DFT results

With rev-vdW-DF2, we obtain for MnSbO$_3$ [P4mm] a magnetization M of 0.0 μB/atom.
With DFT (PBE), we obtain for FeAlO$_3$ [R$\bar{3}$] a magnetization M of 0.0 μB/atom. Measurements on FeAlO3 (orthorhombic, Pna21) find a saturation moment per atom of 0.08 μB (powder, approximate, spontaneous magnetization per Fe).
Calculations on Li$_2$CoTiO$_4$ [P2/m] with DFT (PBE) yield a magnetization M of 0.1 μB/atom.
With DFT (LDA), we obtain for VWO$_5$ [I4mm] (at the lattice parameters of SnWO$_5$) a magnetization M of 0.0 μB/atom.
With optB86b-vdW, we obtain for Rh2Co4Ni [Imm2] a magnetization M of 1.1 μB/atom.
Calculations on IrRu$_2$Co [P$\bar{6}$m2] with DFT (PBE) (remark: doubtful) yield a magnetization M of 0.3 μB/atom.
With DFT (r2SCAN), we obtain for Cr2NiO3 [P-3m1] a magnetization M of 0.0 μB/atom.
Calculations on GdZnAs [P2$_1$/m] with PBE+U yield a magnetization M of 0.0 μB/atom.
Calculations on Co$_2$PtPd [Pmmm] (-0.75% isotropic strain within the (001) plane) with DFT (PBEsol) yield a magnetization M of 1.1 μB/atom.
Calculations on Na$_2$Mn$_2$AsBi [P4mm] with DFT (PBE) yield a magnetization M of 1.3 μB/atom.
With DFT (r2SCAN), we obtain for Li$_2$Mn$_3$AlO$_8$ [P2/c] a magnetization M of 0.7 μB/atom.
Calculations on TaMoIrCo$_5$ [Amm2] ((001) plane strained biaxially by +3%, remaining dimensions unchanged) with DFT (r2SCAN) (remark: doubtful) yield a magnetization M of 0.5 μB/atom.
With DFT (PBE), we obtain for orthorhombic KSbCrO3 [Imm2] a magnetization M of 0.5 μB/atom.
Calculations on Rb$_2$Ni$_2$Nb$_4$O$_{13}$ [C2/m] with PBE+U yield a magnetization M of 0.2 μB/atom.
Calculations on double perovskite Ba$_2$NiMoO$_6$ (at p = 4.5 GPa) with LAK yield a magnetization M of 0.2 μB/atom.
With rSCAN, we obtain for Tb$_3$Al [Pm$\bar{3}$m] (+2% [111] uniaxial strain) a magnetization M of 4.9 μB/atom.
With MS2, we obtain for VHI [P6$_3$/mmc] a magnetization M of 1.0 μB/atom.
With DFT (PBEsol), we obtain for Cu$_2$MnN$_2$ [P$\bar{3}$m1] a magnetization M of 0.6 μB/atom.
With DFT (PBEsol), we obtain for ordered Ta$_{0.5}$Nb$_{0.5}$Co$_2$ [F$\bar{4}$3m] ([001] axis strained by +2%, remaining dimensions unchanged) a magnetization M of 0.2 μB/atom.
Calculations on Sr$_2$MnBiO$_6$ [Fm$\bar{3}$m] with DFT (r2SCAN) yield a magnetization M of 0.3 μB/atom.
Calculations on W$_2$CoAl$_5$ [P4/mmm] (+0.5% [100] uniaxial strain) with DFT (PBEsol) yield a magnetization M of 0.2 μB/atom.
Calculations on SnReSe4 [P3m1] (at 2 GPa) with rev-vdW-DF2 yield a magnetization M of 0.1 μB/atom.
Calculations on GdZnTl [P63/mmc] with PBE+U yield a magnetization M of 2.5 μB/atom.
With DFT (PBE), we obtain for a sheet of NiO a magnetization M of 0.6 μB/atom.